Computed values

With PBE, we obtain for Ti2NbIr2Ni [Pmma, No. 51] a calculated gap between filled and empty bands at the mesh's k-points, which can be wider than the band gap (0 if under 0.1 eV) of 0.00 eV. With PBE, we obtain for BaCuB2O5 [C2, No. 5] (under biaxial strain of +3% in the (001) plane) a longest distance from Cu to its first shell of neighbours of 1.978 Å and a strain normal to the (001) plane of -3.711 %. Calculations on Pb2HfTiO6 [P4mm, No. 99] (under biaxial strain of -1% in the (001) plane) with PBEsol yield a strain normal to the (001) plane of 1.483 %. With SevenNet-l3i5 (machine-learned potential), we obtain for NbSi4C3Ge2 [P3m1, No. 156] (pressurized to 6 GPa) a volume of 13.5 Å³/atom. With MACE-MPA-0 (machine-learned potential), we obtain for diaspore (AlHO2) [Pnma, No. 62] a formation energy of -2.46 eV/atom. In experiments on AlHO2 (Pnma), the formation enthalpy is -999 kJ/mol (diaspore, 298 K). With MACE-MPA-0 (machine-learned potential), we obtain for cubic rubidium niobate a shear modulus (Hill average) of 106.3 GPa, a Young's modulus (Hill average) of 261.5 GPa, an elastic constant C11 of 325.4 GPa, an elastic constant C12 of 79.53 GPa, an elastic constant C44 of 96.49 GPa and a Poisson's ratio (Hill average) of 0.230. With HSE06@PBE, we obtain for SnSiO4 [C2221, No. 20] (under biaxial strain of +2% in the (001) plane) a calculated smallest direct gap of 4.876 eV. Calculations on Mn3SeO6 [R3, No. 146] (lattice parameters set to Mn3TeO6 values) with PBE yield a net magnetic moment of 0.70 μB/atom. With WC, we obtain for ScAuGe [P42/mmc, No. 131] (remark: doubtful: it includes the strain energy of another functional's geometry) an energy relative to the F-43m order of 338.4 meV/atom. Calculations on BaSrZr2O6 [P4/mmm, No. 123] with HSE03 yield a calculated band gap of 4.50 eV. With r2SCAN, we obtain for PbRuO3 [Pm-3m, No. 221] a net magnetic moment of 0.41 μB/atom. With PBEsol, we obtain for CdZnSiTe4 [Ama2] a mean electron effective mass of 0.67 m_e. With r2SCAN, we obtain for Zr4Hf3N7 [C2/m, No. 12] (under biaxial strain of +1% in the (001) plane) a lattice constant a of 14.19 Å, a lattice constant b of 3.249 Å, a lattice constant c of 7.865 Å, a density of 9.891 g/cm³, a mean distance to the nearest neighbour of 2.257 Å and a shortest distance from Hf to its first shell of neighbours of 2.217 Å. With HSE06, we obtain for PbFCl-type SrFBr a calculated smallest direct gap of 6.304 eV. Calculations on In3GaAsSb3 [Cm, No. 8] (+1.5% axial strain in the [100] direction) with RPBE+D3 yield a calculated band gap of 0.00 eV. Calculations on MnCdTe2 [P-3m1, No. 164] with PBEsol yield a net magnetic moment of 1.19 μB/atom.